Q: What does rev-vdW-DF2 give for the band of the symmetric Mo-Cl stretch of Cl bonded to Mo (mixed with the motion of the slab's own bonds; one mode per cell) at the reacting site after the step Si-H* + MoCl5 → Si-MoCl4* + HCl on H-terminated Si(100)-(2×1) (one H per dimer atom) (supercell cross-section 1.2 nm²) (remark: not checked against measurements; the product may have lower forms; less sure, as it couples to atoms that were held)?
A: The IIR per cell (E ⊥ surface) is 17 km/mol.

Task: estimate the DFT-r2SCAN result for the N_O defect in a-In-Ga-Zn-O with a cation ratio of In:Ga:Zn = 1:1:2 (remark: a learned potential made the glass; not checked against measurements, and a related check on crystals missed).
Answer: standard deviation over sites of the reaction energy for filling the O vacancy from ½N2 (charge 0 when empty, -1 when filled, Fermi level at the CBM) 0.47 eV and standard deviation over sites of the reaction energy for filling the O vacancy from ½N2 (charge +2 when empty, -1 when filled, Fermi level at the CBM) 0.56 eV

Task: estimate the rev-vdW-DF2 result for the reaction HI* → H* + I* on Co/Si-terminated CoSi(100) (remark: the saddle is mainly another motion than the bond's breaking).
Answer: iodine-hydrogen distance in the activated complex (bond being broken) 1.72 Å, imaginary frequency of the transition state (magnitude, rigid slab) 17 cm⁻¹, Bader charge on the adsorbate in the transition state (net) 0.02 e and zero-point energy contribution to the forward activation barrier -0.03 eV

Task: estimate the r2SCAN+rVV10 result for the reaction P=O + NH3 → P(NH2)-OH of one molecule with one P=O bond in BPSG dielectric containing three boron and two phosphorus atoms per 14 silicon atoms (represented by Si28B6P4O75) (at a 1.45 Å bond chosen as representative, where the P under attack has four O neighbors at 1.45, 1.56, 1.56 and 1.58 Å and the O of the double bond is bonded to 1 P) (remark: barely checked against measurements; the glass is a bond-switching model; probably about 0.2 eV too low, to judge by coupled cluster on molecules).
Answer: saddle-point energy (isolated molecule + pristine glass taken as zero) 1.43 eV

Q: What does DFT-HSE06 give for an N dangling bond (backed by two Si and one Ga) near the interface of Si3N4 on the polar faces of GaN (1.1 Å into the amorphous Si3N4 from interface 1, the Ga face, (0001), of GaN against Si3N4) (remark: one site in one model; this method missed its lab check)?
A: The trap energy ET − EV for the +1/0 transition, with respect to the GaN valence band is 1.29 eV, the (+1/0) charge transition level below the CBM of GaN is 1.92 eV, the +1/0 trap level above the valence band edge of amorphous Si3N4 is 0.80 eV, the EC − Et (+1/0, a-Si3N4) is 3.65 eV, the trap energy ET − EV for the 0/-1 transition, with respect to the GaN valence band is 1.55 eV and the (0/-1) charge transition level below the CBM of GaN is 1.66 eV.

Q: What does r2SCAN+rVV10 give for P21/c-phase HfO2 with 12.5% of cation sites Y, 6.25% of cation sites Si and 3.12% of O sites vacant to compensate charge (fully relaxed, single Hf26Y4Si2O62 SQS) (remark: not checked against measurements)?
A: The computed energy band gap (counting any defect levels) is 4.22 eV.

Q: What does PBE0-D3(BJ)//ωB97X-D3(BJ) give for gaseous ReO(OH) (name: hydroxooxorhenium) (remark: the singlet is spin-contaminated, so the true gap is probably about twice this)?
A: The electronic energy difference (singlet minus triplet) is 0.34 eV.

Q: What does PBEsol on HSE06 geometries give for Mg on Si's site in α-quartz SiO2 [P3221] (charge -1, spin 1/2, about C1 symmetry, nucleus: Si with 4 O at 1.57 to 1.64 Å, 3.99 Å from the atom with the most spin) (remark: HSE06, which gave the structure, may spread the hole too far; the isotropic part lacks core polarization)?
A: The isotropic ²⁹Si hyperfine parameter A_iso is 10.8 MHz and the ²⁹Si anisotropic HFCC A_aniso (A∥ = A_iso + 2A_aniso) is -0.91 MHz.

Q: What does DFT-r2SCAN give for Na on Mg's site next to a vacancy of Mg in MgO [Fm-3m] (in its lowest form at each charge) (remark: the supercell may bias an open shell's anisotropy; not checked against measurements)?
A: The lowest principal value of the elastic dipole tensor for q = -1, EF = E_VBM (positive = expansive) is 5.6 eV, the middle of the three eigenvalues of the elastic dipole P, charge state q = -1, Fermi level pinned at the VBM, P > 0 for expansion is 6.8 eV and the maximum eigenvalue of the elastic dipole tensor Pij for q = -1 and EF = E_VBM (positive = expansive) is 8.2 eV.

Task: estimate the HSE06 on r2SCAN+rVV10 geometries result for Ca-doped antipolar orthorhombic Pbca ZrO2 with 3.12% Ca on the cation sites and 1.56% charge-compensating O vacancies on the O sites (epitaxially strained to the (001) plane of the polar phase at +3% biaxial strain, in its own lowest-energy orientation, single Zr31CaO63 SQS) (remark: not checked against measurements).
Answer: film energy relative to the polar orthorhombic phase (Pca2_1) film -16.2 meV per formula unit

Task: estimate the r2SCAN+rVV10 result for monoclinic HfO2 (P21/c) alloyed with Ga and P at 9.38% and 9.38% of the metal sites, respectively (fully relaxed, single Hf26Ga3P3O64 SQS).
Answer: ⟨ε^S⟩, static relative permittivity 16.9, minimum principal static dielectric constant (clamped, constant strain) 14.5, second-largest principal static permittivity at constant strain 16.1 and highest principal static relative permittivity at constant strain 20.1

Q: What does DFT-HSE06 give for a C interstitial in monoclinic hafnia (spin magnetic moments of 0 and 1 μB in charge states 0 and -1, respectively, metastable in charge state 0) (remark: one charge is never the lowest (negative U); the host also self-traps holes; such barriers missed their lab check, and real ones can be far lower)?
A: The ΔEb for h⁺ capture (Marcus), initial charge state -1 is 0.83 eV.

Q: What does CCSD(T)//ωB97X-D3(BJ) give for the gas-phase dissociative electron attachment e⁻ + MoCl3I → MoCl3⁻ + I (remark: not checked against measurements; a large triples correction)?
A: The 0 K thermochemical threshold energy is -0.41 eV.

Q: What does BEEF-vdW on rev-vdW-DF2 geometries give for an ordered monolayer of the phosphonic acid C11H25O4P (R-PO(OH)2 → RPO3H* + H*, R = 11-hydroxyundecyl, H* on a surface anion) on clean (101) facet of anatase-phase TiO2 (Γ = 3.45 molecules nm⁻², 2/cell) (remark: not checked against measurements)?
A: The reaction energy per molecule relative to the uncoated surface and gas-phase molecules (negative = favorable) is -2.42 eV.

Q: What does transition-state theory on HSE06-D3(BJ)//r2SCAN+rVV10 give for MoCl5 adsorbed on a full inhibitor layer of pinacolborane (bound by HBpin + H* → BC6H12O2* + H2; 1.7 per nm²), less one molecule per cell, on a-Si3N4 with an areal density of 4.3 per nm² for NH2 and 4.3 per nm² for NH (1.16 nm² supercell, gas pressure 10 Pa) (remark: not checked against measurements; one patch of a glass that a learned potential made; the slab has a lower form; with estimated vibrations)?
A: The log10 of the equilibrium site occupancy (fraction of sites) by the intact molecule at 400 °C, neglecting reactions is -3.6.

Q: What does RPBE give for the Σ17 (223)/[1-10] symmetric tilt GB in B1-ZrN (remark: not checked against measurements)?
A: The GBE (grain boundary energy) is 1.851 J/m2.